{"formula": "CsRb3P2Br10", "sg": "Pmm2, No. 25", "case": "under 0.5 GPa pressure", "xc": "DFT (PBEsol)", "orientationally averaged effective hole mass (harmonic average) [mₑ]": 1.553}
{"formula": "NaLi2MoO4", "sg": "I-42m, No. 121", "xc": "r²SCAN-L", "strong optical absorption onset E_onset at 10 μm⁻¹ [eV]": 4.363, "R at 589 nm [%]": 12.28, "real part of the complex refractive index at 589 nm": 2.043, "k (589 nm)": 0.236, "real part of the complex refractive index at 193 nm": 2.390, "k (193 nm)": 1.035}
{"formula": "K2AgYb3S6", "sg": "C2/m, No. 12", "xc": "SevenNet-l3i5 (machine-learned potential)", "remark": "doubtful: it relaxed to a cell whose proportions differ from the given one's by over 8%", "V/N [Å³/atom]": 24.6}
{"formula": "In3Al3As5Sb", "sg": "P3m1, No. 156", "xc": "DFT (r2SCAN)", "E_f [eV/atom]": -0.41}
{"formula": "Ba2UCdO6", "sg": "Fm-3m, No. 225", "xc": "MACE-MPA-0 (machine-learned potential)", "arithmetic mean of the Voigt and Reuss shear moduli [GPa]": 41.85, "isotropic Young's modulus in the Voigt–Reuss–Hill (VRH) scheme [GPa]": 110.1, "polycrystalline Poisson's ratio ν (Hill average)": 0.316, "longitudinal sound speed in the polycrystalline material [km/s]": 4.670, "transverse acoustic velocity vT in polycrystalline form [km/s]": 2.423, "Debye temperature (elastic) [K]": 315.3}
{"formula": "CsErSe2", "sg": "R-3m", "xc": "MACE-MPA-0 (machine-learned potential)", "lowest zone-centre optic mode frequency (negative when imaginary) [cm-1]": 51.16}
{"formula": "Ag6SeO6", "sg": "R-3, No. 148", "case": "ε_biax = +1% in the (11-20) plane", "xc": "DFT (PBEsol)", "density of states within about 0.4 eV of the Fermi energy [states/eV per atom]": 0.227, "strain energy Es [meV/atom]": 0.530, "mean in-plane normal stress in the tension-positive convention [GPa]": 0.733}
{"formula": "PdAu3Sn6", "sg": "P3m1, No. 156", "xc": "r²SCAN-L", "density of states within about 0.2 eV of the Fermi energy [states/eV per atom]": 0.410}
{"formula": "TaWCoAl6", "sg": "P2, No. 3", "xc": "DFT (r2SCAN)", "E_f [eV/atom]": -0.12}
{"formula": "Sr3RuFe2O9", "sg": "P-3m1, No. 164", "xc": "SCAN+rVV10", "density of states within about 0.4 eV of the Fermi energy [states/eV per atom]": 0.188, "spin polarization around the Fermi energy [%]": -7.89, "maximum site-projected spin moment [Bohr magnetons]": 3.450}
{"formula": "MgGeTeO6", "sg": "P312", "xc": "DFT (r2SCAN)", "V/N [Å³/atom]": 10.8}
{"formula": "Ge5Si2", "sg": "R3m, No. 160", "case": "under 1.5 GPa pressure", "xc": "SevenNet-l3i5 (machine-learned potential)", "V/N [Å³/atom]": 22.2}
{"formula": "PtCu5Al4", "sg": "P3m1, No. 156", "case": "ε_biax = -1.2% in the (0001) plane", "xc": "hybrid DFT (HSE06)", "V/N [Å³/atom]": 13.7}
{"formula": "TiB", "sg": "Pnma, No. 62", "case": "ε_biax = -1.2% in the (010) plane", "xc": "DFT (PBEsol)", "computed electronic band gap [eV]": 0.00, "measured": "unstrained TiB (Pnma): band gap = 0 eV (a metal, no gap)"}
{"formula": "palmierite-type Ba3Nb2O8", "xc": "SG4", "orientationally averaged effective hole mass (harmonic average) [mₑ]": 1.571}
{"formula": "Y2NiZn", "sg": "P21/m, No. 11", "case": "+0.8% axial strain in the [001] direction", "xc": "DFT (r2SCAN)", "density of states within about 0.2 eV of the Fermi energy [states/eV per atom]": 0.845, "strain energy Es [meV/atom]": 0.088, "uniaxial stress (tension positive) [GPa]": 0.213}
{"formula": "CuFe2Se4", "sg": "C2/m, No. 12", "xc": "hybrid DFT (HSE06)", "V/N [Å³/atom]": 19.1}
{"formula": "ordered Sn0.125Si0.875C", "sg": "R3m, No. 160", "case": "ε_biax = -1% in the (0001) plane", "xc": "DFT (PBEsol)", "V/N [Å³/atom]": 10.8}
{"formula": "CaIn2Bi", "sg": "P4/mmm, No. 123", "xc": "DFT (PBEsol)", "second-order elastic constant C33 [GPa]": 52.05, "second-order elastic constant C44 [GPa]": 13.34, "polycrystalline Poisson's ratio ν (Hill average)": 0.356, "longitudinal sound speed in the polycrystalline material [km/s]": 2.806, "transverse acoustic velocity vT in polycrystalline form [km/s]": 1.325, "Debye temperature (elastic) [K]": 148.0}
{"formula": "MnTaMoIr", "sg": "F-43m, No. 216", "xc": "DFT (PBEsol)", "density of states within about 0.4 eV of the Fermi energy [states/eV per atom]": 0.746, "spin polarization around the Fermi energy [%]": 47.61, "maximum site-projected spin moment [Bohr magnetons]": 2.910, "magnetocrystalline anisotropy per atom (positive favours an easy axis over an easy plane) [meV/atom]": 0.000, "MAE density (easy axis if positive) [MJ/m³]": 0.000, "orbital contribution to the magnetic moment of the most magnetic element [Bohr magnetons]": 0.077}
{"formula": "Fe7Ni5", "sg": "Pmm2, No. 25", "xc": "hybrid DFT (HSE06)", "remark": "doubtful: it includes the strain energy of another functional's geometry", "E_f [eV/atom]": -0.06}
{"formula": "C4F6", "sg": "R-3m", "xc": "HSE06+D3", "lowest zone-centre optic mode frequency (negative when imaginary) [cm-1]": -48.05}
{"formula": "Hf5Al2N3", "sg": "R-3m", "case": "-1% uniaxial strain along [11-20]", "xc": "hybrid DFT (HSE06)", "computed electronic band gap [eV]": 0.00}
{"formula": "ordered NaBr0.5I0.5", "case": "2D sheet, keeping the Ag2BrI lattice", "xc": "DFT (r2SCAN)", "remark": "doubtful", "ionization potential (IP) [eV]": 6.20}
{"formula": "Cu9AuSn2", "sg": "P4/mmm, No. 123", "case": "keeping the Pd9AuSn2 lattice", "xc": "PET-OMat-S (machine-learned potential)", "second-order elastic constant C44 [GPa]": 16.72, "polycrystalline Poisson's ratio ν (Hill average)": 0.345, "longitudinal sound speed in the polycrystalline material [km/s]": 2.698, "transverse acoustic velocity vT in polycrystalline form [km/s]": 1.313, "Debye temperature (elastic) [K]": 173.3}
{"formula": "Al2OTe2", "sg": "Imm2, No. 44", "xc": "SCAN", "electron band mass [mₑ]": 0.38}
{"formula": "AgCdInSe3", "sg": "P1, No. 1", "case": "Cm chemical order, 71% hetero-pairs", "xc": "DFT (r2SCAN)", "computed electronic band gap [eV]": 0.17}
{"formula": "TaNbCo4", "sg": "P63mc", "xc": "DFT (r2SCAN)", "computed electronic band gap [eV]": 0.00}
{"formula": "CaAgTeF", "sg": "P4/nmm, No. 129", "case": "-0.5% axial strain in the [001] direction", "xc": "hybrid DFT (HSE06)", "mean transverse strain ε_trans [%]": 0.151}
{"formula": "Ta4Al23", "sg": "P63/mmc", "xc": "HSE12s", "V/N [Å³/atom]": 17.2}
{"formula": "MgHfPtZn", "sg": "P-42m", "xc": "TM", "remark": "doubtful: it includes the strain energy of another functional's geometry", "energy per atom referenced to the F-43m atomic arrangement [meV/atom]": 21.36}
{"formula": "CoIn2Ni2", "sg": "I4mm, No. 107", "xc": "hybrid DFT (HSE06)", "net spin moment [μ_B/atom]": 0.39}